First-principles data

According to transition-state theory on r2SCAN+rVV10, (cyclopentadienyl)tris(dimethylamido)hafnium adsorbed on hydroxylated m-HfO$_2$($\bar{1}$11) (2.3 terminal OH/nm², 2.3 bridging OH/nm²) (surface cell area 1.31 nm²) (remark: not checked against measurements) has an Arrhenius parameter E$_a$ of molecular desorption at 250 °C of 1.32 eV, a log10 of the pre-exponential for desorption of the adsorbed molecule without reaction, in s⁻¹, at 250 °C of 22.0, a 150 °C rate constant for desorption as the intact molecule, as log10(k/s⁻¹) of 6.2, a 250 °C rate constant for desorption as the intact molecule, as log10(k/s⁻¹) of 9.3, a 350 °C rate constant for desorption as the intact molecule, as log10(k/s⁻¹) of 11.3 and a 450 °C rate constant for desorption as the intact molecule, as log10(k/s⁻¹) of 12.8.
At the transition-state theory on ωB97M-V//r2SCAN+rVV10 level, MoO2Cl2 adsorbed on a full inhibitor layer of ethanol (bound by EtOH + OH* → C2H5O* + H2O; 3.4 per nm²), less one molecule per cell, on amorphous MoO$_3$ with 4.1 × 10¹⁴ OH/cm² (model of Mo native oxide) (surface cell area 1.46 nm²) (remark: not checked against measurements; one patch of a glass that a learned potential made; with estimated vibrations) shows an Arrhenius parameter E$_a$ of molecular desorption at 400 °C of 0.69 eV, a 250 °C rate constant for desorption as the intact molecule, as log10(k/s⁻¹) of 11.5 and a 400 °C rate constant for desorption as the intact molecule, as log10(k/s⁻¹) of 13.0.
At the transition-state theory on optB88-vdW//r2SCAN+rVV10 level, bis(ethylcyclopentadienyl)ruthenium adsorbed on a full inhibitor layer of p-toluidine (bound by toluidine → C7H8N* + ½ H2; 5.6 per nm²), less one molecule per cell, on bare TiN(100) (1.78 nm² cell) (remark: not checked against measurements; with estimated vibrations) shows an Arrhenius parameter E$_a$ of molecular desorption at 250 °C of 0.83 eV, a 150 °C rate constant for desorption as the intact molecule, as log10(k/s⁻¹) of 8.3, a 250 °C rate constant for desorption as the intact molecule, as log10(k/s⁻¹) of 10.2 and a 350 °C rate constant for desorption as the intact molecule, as log10(k/s⁻¹) of 11.5.
According to transition-state theory on optB88-vdW//r2SCAN+rVV10, tetrakis(dimethylamido)hafnium adsorbed on a full inhibitor layer of tris(dimethylamino)(methyl)silane (bound by SiMe(NMe2)3 → SiC5H15N2* + C2H6N*; 1.3 per nm²), less one molecule per cell, on clean tungsten (110) surface (surface cell area 1.48 nm²) (remark: not checked against measurements; with estimated vibrations) has an Arrhenius parameter E$_a$ of molecular desorption at 250 °C of 1.77 eV, a 150 °C rate constant for desorption as the intact molecule, as log10(k/s⁻¹) of 2.5, a 250 °C rate constant for desorption as the intact molecule, as log10(k/s⁻¹) of 6.6 and a 350 °C rate constant for desorption as the intact molecule, as log10(k/s⁻¹) of 9.3.
At the transition-state theory on optB88-vdW//r2SCAN+rVV10 level, tetrakis(dimethylamido)hafnium adsorbed on a full inhibitor layer of butylphosphonic acid (bound by BuPO3H2 → PC4H10O3* + ½ H2; 4.8 per nm²), less one molecule per cell, on bare Pt(111) (1.67 nm² cell) (remark: not checked against measurements; the reference layer relaxed to a lower form; with estimated vibrations) shows an Arrhenius parameter E$_a$ of molecular desorption at 250 °C of 1.54 eV, a 150 °C rate constant for desorption as the intact molecule, as log10(k/s⁻¹) of 4.6, a 250 °C rate constant for desorption as the intact molecule, as log10(k/s⁻¹) of 8.1 and a 350 °C rate constant for desorption as the intact molecule, as log10(k/s⁻¹) of 10.5.
At the transition-state theory on r2SCAN+rVV10 level, H2O adsorbed on a full inhibitor layer of octylphosphonic acid (bound by OctPO3H2 → PC8H18O3* + ½ H2; 5.7 per nm²) on clean ruthenium (0001) surface (surface cell area 1.57 nm²) (remark: this method missed its lab check on layers' densities and losses; includes a rearrangement of the surface) shows an Arrhenius parameter E$_a$ of molecular desorption at 250 °C of 0.77 eV, a log10 of the pre-exponential for desorption of the adsorbed molecule without reaction, in s⁻¹, at 250 °C of 17.0, a 150 °C rate constant for desorption as the intact molecule, as log10(k/s⁻¹) of 7.8, a 250 °C rate constant for desorption as the intact molecule, as log10(k/s⁻¹) of 9.5, a 350 °C rate constant for desorption as the intact molecule, as log10(k/s⁻¹) of 10.7 and a 450 °C rate constant for desorption as the intact molecule, as log10(k/s⁻¹) of 11.6.
According to transition-state theory on optB88-vdW//r2SCAN+rVV10, MoCl5 adsorbed on a full inhibitor layer of butanethiol (bound by BuSH → C4H9S* + ½ H2; 6.5 per nm²) on bare (110) face of NiAl (surface cell area 0.92 nm²) (remark: not checked against measurements; the adsorbed precursor is ionized, so this holds only at about one per cell; with estimated vibrations) has an Arrhenius parameter E$_a$ of molecular desorption at 400 °C of 1.12 eV, a 250 °C rate constant for desorption as the intact molecule, as log10(k/s⁻¹) of 6.0, a 400 °C rate constant for desorption as the intact molecule, as log10(k/s⁻¹) of 8.5 and a 550 °C rate constant for desorption as the intact molecule, as log10(k/s⁻¹) of 10.0.
At the transition-state theory on rev-vdW-DF2//r2SCAN+rVV10 level, diethylzinc adsorbed on a full inhibitor layer of (dimethylamino)trimethylsilane (bound by SiMe3(NMe2) + H* → SiC3H9* + C2H7N; 2.7 per nm²), less one molecule per cell, on a-Al$_2$O$_3$ with an OH site density of 7.2 sites/nm² (surface cell area 1.11 nm²) (remark: not checked against measurements; one patch of a glass that a learned potential made; the slab has a lower form; with estimated vibrations) shows an Arrhenius parameter E$_a$ of molecular desorption at 250 °C of 0.96 eV, a 150 °C rate constant for desorption as the intact molecule, as log10(k/s⁻¹) of 7.3, a 250 °C rate constant for desorption as the intact molecule, as log10(k/s⁻¹) of 9.5 and a 350 °C rate constant for desorption as the intact molecule, as log10(k/s⁻¹) of 10.9.
At the transition-state theory on optB88-vdW//r2SCAN+rVV10 level, bis(ethylcyclopentadienyl)ruthenium adsorbed on a full inhibitor layer of butanethiol (bound by BuSH + OH* → C4H9S* + H2O; 3.8 per nm²) on disordered RuO$_2$ adlayer on Ru(0001) with surface OH coverage of 3.8 per nm² (model of native RuOx on Ru) (surface cell area 1.57 nm²) (remark: not checked against measurements; its electronic state is in doubt; one patch of a glass that a learned potential made; with estimated vibrations) shows an Arrhenius parameter E$_a$ of molecular desorption at 250 °C of 0.79 eV, a 150 °C rate constant for desorption as the intact molecule, as log10(k/s⁻¹) of 8.8, a 250 °C rate constant for desorption as the intact molecule, as log10(k/s⁻¹) of 10.7 and a 350 °C rate constant for desorption as the intact molecule, as log10(k/s⁻¹) of 11.9.
According to transition-state theory on rev-vdW-DF2//r2SCAN+rVV10, dicarbonyl(methylcyclopentadienyl)(nitrosyl)molybdenum adsorbed on a full inhibitor layer of aniline (bound by aniline → C6H6N* + ½ H2; 2.6 per nm²) on clean molybdenum (110) surface (surface cell area 1.54 nm²) (remark: not checked against measurements; with estimated vibrations) has an Arrhenius parameter E$_a$ of molecular desorption at 250 °C of 0.51 eV, a 150 °C rate constant for desorption as the intact molecule, as log10(k/s⁻¹) of 11.9 and a 250 °C rate constant for desorption as the intact molecule, as log10(k/s⁻¹) of 13.0.
According to transition-state theory on r2SCAN+rVV10, tricarbonyl(trimethylenemethane)ruthenium adsorbed on a full inhibitor layer of (dimethylamino)trimethylsilane (bound by SiMe3(NMe2) + H* → SiC3H9* + C2H7N; 2.8 per nm²), less one molecule per cell, on hydroxylated (0001) face of hexagonal wurtzite ZnO with OH in bridging positions at 5.6 groups per nm² (surface cell area 1.44 nm²) (remark: not checked against measurements; the polar slab has an unscreened field; with estimated vibrations) has an Arrhenius parameter E$_a$ of molecular desorption at 250 °C of 0.74 eV, a log10 of the pre-exponential for desorption of the adsorbed molecule without reaction, in s⁻¹, at 250 °C of 17.6, a 150 °C rate constant for desorption as the intact molecule, as log10(k/s⁻¹) of 8.7, a 250 °C rate constant for desorption as the intact molecule, as log10(k/s⁻¹) of 10.4 and a 350 °C rate constant for desorption as the intact molecule, as log10(k/s⁻¹) of 11.5.
At the transition-state theory on optB88-vdW//r2SCAN+rVV10 level, H2 adsorbed on amorphous SiO$_2$ with an OH density of 4.1 nm⁻² and an adsorbed O-Ru(cymene)(chd·H)* left by O-H* + Ru(cymene)(chd) (surface cell area 1.45 nm²) (remark: not checked against measurements; one patch of a glass that a learned potential made; the precursor's own reaction is doubtful; the slab has a lower form) shows an Arrhenius parameter E$_a$ of molecular desorption at 250 °C of 0.11 eV, a 150 °C rate constant for desorption as the intact molecule, as log10(k/s⁻¹) of 10.8, a 250 °C rate constant for desorption as the intact molecule, as log10(k/s⁻¹) of 11.0, a 350 °C rate constant for desorption as the intact molecule, as log10(k/s⁻¹) of 11.2 and a 450 °C rate constant for desorption as the intact molecule, as log10(k/s⁻¹) of 11.3.
According to transition-state theory on optB88-vdW//r2SCAN+rVV10, tetrakis(dimethylamido)hafnium adsorbed on a full inhibitor layer of 1,3-diisopropylimidazol-2-ylidene (bound by IiPr → IiPr*; 1.3 per nm²), less one molecule per cell, on clean copper (111) surface (surface cell area 1.48 nm²) (remark: not checked against measurements; with estimated vibrations) has an Arrhenius parameter E$_a$ of molecular desorption at 250 °C of 1.24 eV, a 150 °C rate constant for desorption as the intact molecule, as log10(k/s⁻¹) of 7.5, a 250 °C rate constant for desorption as the intact molecule, as log10(k/s⁻¹) of 10.4 and a 350 °C rate constant for desorption as the intact molecule, as log10(k/s⁻¹) of 12.3.
At the transition-state theory on rev-vdW-DF2//r2SCAN+rVV10 level, (cyclopentadienyl)tris(dimethylamido)hafnium adsorbed on bare Pnma-NiSi(010) (b < a, c) (surface cell area 1.13 nm²) (remark: not checked against measurements; the slab has a lower form) shows an Arrhenius parameter E$_a$ of molecular desorption at 250 °C of 1.72 eV, a 150 °C rate constant for desorption as the intact molecule, as log10(k/s⁻¹) of 1.6, a 250 °C rate constant for desorption as the intact molecule, as log10(k/s⁻¹) of 5.5, a 350 °C rate constant for desorption as the intact molecule, as log10(k/s⁻¹) of 8.1 and a 450 °C rate constant for desorption as the intact molecule, as log10(k/s⁻¹) of 10.0.
At the transition-state theory on r2SCAN+rVV10 level, tricarbonyl(trimethylenemethane)ruthenium adsorbed on a full inhibitor layer of aniline (bound by aniline + OH* → C6H6N* + H2O; 3.3 per nm²), less one molecule per cell, on La$_2$O$_3$(0001) (hexagonal, hydroxylated, 10.0 OH/nm²) (surface cell area 1.20 nm²) (remark: not checked against measurements; the slab has a lower form; the surface has many forms, and lower ones may exist; with estimated vibrations) shows an Arrhenius parameter E$_a$ of molecular desorption at 250 °C of 0.69 eV, a log10 of the pre-exponential for desorption of the adsorbed molecule without reaction, in s⁻¹, at 250 °C of 17.6, a 150 °C rate constant for desorption as the intact molecule, as log10(k/s⁻¹) of 9.3, a 250 °C rate constant for desorption as the intact molecule, as log10(k/s⁻¹) of 10.9 and a 350 °C rate constant for desorption as the intact molecule, as log10(k/s⁻¹) of 11.9.
At the transition-state theory on r2SCAN+rVV10 level, MoOCl4 adsorbed on Si$_{0.5}$Ge$_{0.5}$(100) carrying OH on the Si and H on the Ge of each dimer, alternately on either side of the row (surface cell area 1.22 nm²) (remark: not checked against measurements; an electron probably moves on adsorption; one random arrangement of the alloy) shows an Arrhenius parameter E$_a$ of molecular desorption at 250 °C of 1.69 eV, a log10 of the pre-exponential for desorption of the adsorbed molecule without reaction, in s⁻¹, at 250 °C of 16.6, a 150 °C rate constant for desorption as the intact molecule, as log10(k/s⁻¹) of -3.5, a 250 °C rate constant for desorption as the intact molecule, as log10(k/s⁻¹) of 0.3, a 350 °C rate constant for desorption as the intact molecule, as log10(k/s⁻¹) of 2.9 and a 450 °C rate constant for desorption as the intact molecule, as log10(k/s⁻¹) of 4.8.
At the transition-state theory on r2SCAN+rVV10 level, MoF6 adsorbed on Co(0001), with a full layer of H in fcc hollows (0.84 nm² cell) (remark: not checked against measurements; another reaction may be faster; crowded by its periodic images; the adsorbed molecule is an ion) shows an Arrhenius parameter E$_a$ of molecular desorption at 250 °C of 0.54 eV, a log10 of the pre-exponential for desorption of the adsorbed molecule without reaction, in s⁻¹, at 250 °C of 14.3, a 150 °C rate constant for desorption as the intact molecule, as log10(k/s⁻¹) of 7.9, a 250 °C rate constant for desorption as the intact molecule, as log10(k/s⁻¹) of 9.1, a 350 °C rate constant for desorption as the intact molecule, as log10(k/s⁻¹) of 9.9 and a 450 °C rate constant for desorption as the intact molecule, as log10(k/s⁻¹) of 10.5.
According to transition-state theory on ωB97M-V//r2SCAN+rVV10, HfCl4 adsorbed on a full inhibitor layer of phenol (bound by phenol → C6H5O* + H*; 1.7 per nm²), less one molecule per cell, on a-Si$_3$N$_4$ with an areal density of 4.3 per nm² for NH$_2$ and 4.3 per nm² for NH (surface cell area 1.16 nm²) (remark: not checked against measurements; one patch of a glass that a learned potential made; the slab has a lower form; with estimated vibrations) has an Arrhenius parameter E$_a$ of molecular desorption at 250 °C of 2.15 eV, a 150 °C rate constant for desorption as the intact molecule, as log10(k/s⁻¹) of -6.8, a 250 °C rate constant for desorption as the intact molecule, as log10(k/s⁻¹) of -1.9 and a 350 °C rate constant for desorption as the intact molecule, as log10(k/s⁻¹) of 1.4.
According to transition-state theory on r2SCAN+rVV10, bis(dimethylamino)dimethylsilane adsorbed on clean c-TaN(100), distorted (surface cell area 1.54 nm²) (remark: not checked against measurements; a structure isn't fully relaxed; the ideal slab's distortion is peculiar to this cell) has an Arrhenius parameter E$_a$ of molecular desorption at 250 °C of 2.42 eV, a log10 of the pre-exponential for desorption of the adsorbed molecule without reaction, in s⁻¹, at 250 °C of 22.1, a 150 °C rate constant for desorption as the intact molecule, as log10(k/s⁻¹) of -6.8, a 250 °C rate constant for desorption as the intact molecule, as log10(k/s⁻¹) of -1.2, a 350 °C rate constant for desorption as the intact molecule, as log10(k/s⁻¹) of 2.5 and a 450 °C rate constant for desorption as the intact molecule, as log10(k/s⁻¹) of 5.2.
At the transition-state theory on ωB97M-V//r2SCAN+rVV10 level, MoO2Cl2 adsorbed on a full inhibitor layer of butylphosphonic acid (bound by BuPO3H2 + OH* → PC4H10O3* + H2O; 1.4 per nm²), less one molecule per cell, on amorphous WO3 with 4.1 OH per nm² (a model of tungsten's native oxide) (1.46 nm² cell) (remark: not checked against measurements; one patch of a glass that a learned potential made; with estimated vibrations) shows an Arrhenius parameter E$_a$ of molecular desorption at 400 °C of 0.69 eV, a 250 °C rate constant for desorption as the intact molecule, as log10(k/s⁻¹) of 11.2 and a 400 °C rate constant for desorption as the intact molecule, as log10(k/s⁻¹) of 12.7.
At the transition-state theory on optB88-vdW//r2SCAN+rVV10 level, MoO2Cl2 adsorbed on bare β-Mo2N(001) (surface cell area 1.44 nm²) (remark: not checked against measurements; its electronic state is in doubt; r2SCAN+rVV10's magnetism here may be an artefact; the slab has a lower form) shows an Arrhenius parameter E$_a$ of molecular desorption at 250 °C of 5.06 eV, a 150 °C rate constant for desorption as the intact molecule, as log10(k/s⁻¹) of -40.9, a 250 °C rate constant for desorption as the intact molecule, as log10(k/s⁻¹) of -29.4, a 350 °C rate constant for desorption as the intact molecule, as log10(k/s⁻¹) of -21.6 and a 450 °C rate constant for desorption as the intact molecule, as log10(k/s⁻¹) of -16.0.
At the transition-state theory on HSE06-D3(BJ)//r2SCAN+rVV10 level, MoCl5 adsorbed on Si(100)-(2×1), with one OH and one H on each dimer, and every OH on the same side of the row (1.18 nm² cell) (remark: not checked against measurements; a lower, reacted state exists; includes a surface proton's move) shows an Arrhenius parameter E$_a$ of molecular desorption at 250 °C of 1.78 eV, a 150 °C rate constant for desorption as the intact molecule, as log10(k/s⁻¹) of -2.0, a 250 °C rate constant for desorption as the intact molecule, as log10(k/s⁻¹) of 2.1, a 350 °C rate constant for desorption as the intact molecule, as log10(k/s⁻¹) of 4.8 and a 450 °C rate constant for desorption as the intact molecule, as log10(k/s⁻¹) of 6.8.
According to transition-state theory on r2SCAN+rVV10, (1,3-cyclohexadiene)(p-cymene)ruthenium adsorbed on hydroxylated monoclinic ZrO2(-111), with 4.5 bridging OH per nm² (1.33 nm² cell) (remark: not checked against measurements) has an Arrhenius parameter E$_a$ of molecular desorption at 250 °C of 1.08 eV, a log10 of the pre-exponential for desorption of the adsorbed molecule without reaction, in s⁻¹, at 250 °C of 18.8, a 150 °C rate constant for desorption as the intact molecule, as log10(k/s⁻¹) of 5.9, a 250 °C rate constant for desorption as the intact molecule, as log10(k/s⁻¹) of 8.4, a 350 °C rate constant for desorption as the intact molecule, as log10(k/s⁻¹) of 10.0 and a 450 °C rate constant for desorption as the intact molecule, as log10(k/s⁻¹) of 11.2.